Computed values

## sapphire (alumina), C–H complex ($\mathrm{C_{O}}$–$\mathrm{H_{i}}$), charge +3, atom: O with 1 C at 1.47 Å and 3 Al at 1.85 to 2.23 Å, 1.5 Å from the defect
r2SCAN ΔSCF results
remark: such values missed their lab check
O 1s core-level shift (CLS) referenced to the ideal bulk crystal: 3.15 eV
O 1s BE shift due to initial-state effects, relative to the perfect lattice: 3.44 eV
core-hole screening component of the oxygen 1s XPS chemical shift vs. the defect-free crystal: -0.29 eV

## amorphous InGaZnO4 of low density (5.24 g/cm³), O atom (neighbours Ga at 1.83 Å (which has 4 O), Zn at 1.93 Å (4 O), Zn at 1.95 Å (4 O)), defect-free, quenched sample 8
r2SCAN ΔSCF results
remark: not checked against measurements; a learned potential made the glass
O 1s binding energy relative to the average for oxygen in the defect-free film: 0.07 eV

## (101) surface of α-cristobalite SiO$_2$ with a single-silanol density of 4.9 nm⁻², O atom (in C2H7O3Si; bonded to H and Si; accepting an H bond from O, donating an H bond to O) of the adsorbed product of the step O-Si(nPr)(OMe)2* + H2O → O-Si(OH)(OMe)2* + C3H8 (earlier: Si(nPr)(OMe)3 binds at O-H and loses OMe as MeOH), coverage 0.61 per nm²
PBEsol ΔSCF on r2SCAN+rVV10 geometries results
remark: not checked against measurements; the product may have lower forms
XPS chemical shift of O 1s vs. O bonded to 2 H in H$_2$O(g): -1.40 eV

## clean NiAl(110) surface, O atom (bonded to H and C, and to Al of the surface) of intact adsorbed MeOH, coverage 1.08 per nm²
r2SCAN ΔSCF on r2SCAN+rVV10 geometries results
remark: not checked against measurements
core-level O 1s binding-energy shift (relative to O bonded to H and C in gaseous MeOH, after adding the adsorbate-free surface's work function): -0.36 eV
initial-state part of the O 1s shift (relative to O bonded to H and C in gaseous MeOH, after adding the adsorbate-free surface's work function): 2.87 eV
final-state (screening) part of the O 1s shift (relative to O bonded to H and C in gaseous MeOH, after adding the adsorbate-free surface's work function): -3.23 eV

## hydroxyl-covered monoclinic HfO$_2$($\bar{1}$11) with OH densities of 2.3 nm⁻² (terminal) and 2.3 nm⁻² (bridging), O atom (bonded to C, and to Hf of the surface) of intact adsorbed acetic acid, coverage 0.76 per nm²
r2SCAN ΔSCF on r2SCAN+rVV10 geometries results
remark: not checked against measurements; at best metastable, as a reacted form is lower
O 1s binding energy minus that of O bonded to C in gaseous AcOH: -0.75 eV
O 1s BE shift, initial-state part (reference: O bonded to C in gas-phase AcOH): 0.90 eV
screening contribution to the O 1s binding energy shift with respect to O bound to C in gaseous AcOH: -1.65 eV

## amorphous mixed oxide of indium, gallium and zinc in the atomic proportions 2:1:2, O atom (neighbours Ga at 1.84 Å (which has 4 O), Zn at 2.09 Å (4 O), In at 2.23 Å (6 O), In at 2.30 Å (6 O)), defect-free, quenched sample 4
LAK ΔSCF on r2SCAN geometries results
remark: not checked against measurements; a learned potential made the glass
O 1s binding energy relative to the average for oxygen in the defect-free film: 0.10 eV

## amorphous mixed oxide of indium, gallium and zinc in the atomic proportions 2:1:1, O atom (neighbours Ga at 1.83 Å (which has 3 O), Zn at 1.93 Å (4 O), Zn at 1.99 Å (5 O); 2.6 Å from the defect) at an O vacancy holding one H (charge -1; as H on metal; the missing O was bonded to 2 In and 1 Ga; nearest metals In at 1.9 Å, Ga at 2.1 Å, In at 2.3 Å, Zn at 2.7 Å and Zn at 3.2 Å)
r2SCAN ΔSCF results
remark: not checked against measurements; a learned potential made the glass; it may ionize in a larger cell; metals trap two of the electrons, and in HSE06 such forms are almost never as stable as charge +1; without the cell's charged background, about 0.2 eV higher per unit of positive charge
O 1s binding energy relative to the average for oxygen in the defect-free film: -0.24 eV

## amorphous mixed oxide of indium, gallium and zinc in the atomic proportions 3:1:2, O atom (neighbours Ga at 1.90 Å (which has 4 O), Zn at 1.98 Å (4 O), In at 2.13 Å (5 O); 1.72 Å from the defect) at an O vacancy (charge +2; the missing O was bonded to 3 In and 1 Ga; nearest metals Ga at 2.2 Å, In at 2.3 Å, In at 2.4 Å, In at 2.5 Å and Zn at 3.2 Å)
HSE06 ΔSCF on r2SCAN geometries results
remark: not checked against measurements; a learned potential made the glass; without the cell's charged background, about 0.2 eV higher per unit of positive charge
O 1s binding energy relative to the average for oxygen in the defect-free film: 1.04 eV

## HfO$_2$/SiO$_2$ gate stack on Si(110), O atom (bonded to 2 Si at 1.64 Å with an angle of 129°; 3.0 Å from the defect's centre; 1.5 Å into the amorphous SiO2 from the Si/SiO2 interface at the channel's upper face) at a Si dangling bond (backed by three Si, a centre of the Pb family) (charge 0; spin moment 1 μB; 0.9 Å into the Si from the Si/SiO2 interface at the channel's upper face) in a stack
r2SCAN ΔSCF on HSE06 geometries results
remark: atoms' shifts narrowly missed their lab check; one small model of the interface; the mean of any spin-split line
O 1s core-level shift (CLS) referenced to the mean binding energy within the a-SiO$_2$ on the channel's upper side in the absence of the defect: -0.49 eV

## structural model 3 of SiO$_2$ on (001)-oriented Si, O atom (bonded to 2 Si at 1.61 to 1.64 Å with an angle of 166°; 1.6 Å from the defect's centre; 0.3 Å into the amorphous SiO2 from the interface) at a Si dangling bond (backed by two Si and one O) (charge 0; spin moment 1 μB; 0.8 Å into the Si from the interface) in a stack
HSE06 ΔSCF results
remark: atoms' shifts narrowly missed their lab check; one small model of the interface; the mean of any spin-split line
ΔE$_B$(O 1s) referenced to the average line position inside the a-SiO$_2$ layer without the defect: -1.04 eV

## amorphous SiO$_2$ film on amorphous InGaZnO$_4$, O atom (bonded to 2 Ga at 1.81 to 1.82 Å with an angle of 112°; 1.8 Å from the defect's centre; 3.9 Å into the amorphous InGaZnO4 from the interface) at a Ga vacancy with added H (charge +1; spin moment 1 μB; 2.8 Å into the amorphous InGaZnO4 from the interface) in a stack
HSE06 ΔSCF results
remark: atoms' shifts narrowly missed their lab check; one small model of the interface; the mean of any spin-split line; includes a wider rearrangement of the stack
ΔE$_B$(O 1s) referenced to the average line position inside the a-InGaZnO$_4$ layer without the defect: -0.30 eV

## amorphous mixed oxide of indium, gallium and zinc in the atomic proportions 1:1:4, O atom (of a hydroxyl; neighbours Zn at 1.96 Å (which has 4 O), Zn at 1.99 Å (5 O), In at 2.21 Å (4 O); H at 0.979 Å; 0.98 Å from the defect) at interstitial H (charge -1; as a hydroxyl; nearest metals Zn at 2.4 Å, Zn at 2.6 Å, Zn at 2.6 Å, Ga at 2.7 Å and In at 2.7 Å)
LAK ΔSCF on r2SCAN geometries results
remark: a learned potential made the glass; the structure isn't a minimum in HSE06; it may ionize in a larger cell; metals trap two of the electrons, and in HSE06 such forms are almost never as stable as charge +1; without the cell's charged background, about 0.2 eV higher per unit of positive charge
O 1s binding energy relative to the average for oxygen in the defect-free film: 0.50 eV

## bare (001) surface of C54-TiSi$_2$, O atom (bonded to 2 H, and to Ti of the surface) of intact adsorbed H2O, coverage 0.64 per nm²
RPBE ΔSCF on r2SCAN+rVV10 geometries results
remark: not checked against measurements; the thin slab distorts; the surface is metastable, as it has a lower form
XPS chemical shift of O 1s vs. O bonded to 2 H in H$_2$O(g) (adsorbate-free surface work function added): -2.09 eV

## indium zinc oxide (amorphous, 1 In per 3 Zn), O atom (neighbours Zn at 1.97 Å (which has 5 O), Zn at 2.00 Å (4 O), In at 2.13 Å (5 O), In at 2.16 Å (6 O); 2.56 Å from the defect) at interstitial H (charge -1; as H on metal; nearest metals In at 2.0 Å, In at 2.1 Å, Zn at 2.4 Å, Zn at 2.6 Å and Zn at 2.7 Å)
r2SCAN ΔSCF results
remark: not checked against measurements; a learned potential made the glass; usually not the lowest form at this charge; without the cell's charged background, about 0.2 eV higher per unit of positive charge
O 1s binding energy relative to the average for oxygen in the defect-free film: -0.03 eV

## beta-gallium oxide in C2/m, C–H complex ($\mathrm{C_{O}}$–$\mathrm{H_{i}}$), charge +1, on the O site with 3 Ga at 1.84 to 1.94 Å, atom: O with 1 H at 1.05 Å, 3 Ga at 1.91 to 2.13 Å and 1 O at 2.48 Å, 1.0 Å from the defect
HSE06 ΔSCF on r2SCAN geometries results
remark: such values missed their lab check
O 1s BE shift referenced to the same crystallographic site in the pristine host: 1.83 eV
O 1s XPS chemical shift vs. the mean of all oxygen sites in the defect-free crystal: 1.96 eV

## amorphous mixed oxide of indium, gallium and zinc in the atomic proportions 10:1:1, O atom (of a hydroxyl; neighbours Ga at 1.99 Å (which has 5 O), In at 2.23 Å (4 O), In at 2.33 Å (6 O); H at 1.033 Å; 1.03 Å from the defect) at an O vacancy holding two H (charge +2; as one H on metal and a hydroxyl; the missing O was bonded to 3 In and 1 Zn; nearest metals In at 1.9 Å, In at 2.3 Å, Zn at 2.6 Å, In at 2.8 Å and In at 3.4 Å)
HSE06 ΔSCF on r2SCAN geometries results
remark: a learned potential made the glass; without the cell's charged background, about 0.2 eV higher per unit of positive charge
O 1s binding energy relative to the average for oxygen in the defect-free film: 1.28 eV

## amorphous Al$_2$O$_3$ film on amorphous InGaZnO$_4$, O atom (bonded to 3 Al at 1.81 to 1.98 Å; 4.8 Å from the defect's centre; 1.0 Å into the amorphous Al2O3 from the interface) at an O vacancy (charge 0; 2.0 Å into the amorphous Al2O3 from the interface) in a stack
r2SCAN ΔSCF on HSE06 geometries results
remark: atoms' shifts narrowly missed their lab check; one small model of the interface; includes a wider rearrangement of the stack; the band offset between the layers probably has the wrong sign
ΔE$_B$(O 1s) referenced to the average line position inside the a-InGaZnO$_4$ layer without the defect: 1.12 eV

## m-phase HfO$_2$(001) contacted on both sides by Ti$_3$AlC(001), added O atom (bonded to 2 Hf at 2.04 to 2.09 Å and 1 Ti at 2.41 Å; 2.1 Å into the monoclinic HfO2(001) from the electrode's outer plane) at interstitial O (2.1 Å into the monoclinic HfO2(001) from the electrode's outer plane) in a stack
PBEsol ΔSCF on r2SCAN geometries results
remark: atoms' shifts narrowly missed their lab check; one small model of the interface; includes a wider rearrangement of the stack; the stack's own moments are left out; the shift's zero is unsure by a few tenths of an eV
O 1s binding energy shift referenced to the average in defect-free monoclinic HfO$_2$(001) at 3–5.5 Å from the metal: -1.14 eV
initial-state contribution to the O 1s core-level shift relative to the average line 3 to 5.5 Å from the metal in defect-free monoclinic HfO$_2$(001): -0.48 eV
final-state part of the O 1s CLS vs. the mean line in pristine m-HfO$_2$(001) at 3–5.5 Å from the metal: -0.66 eV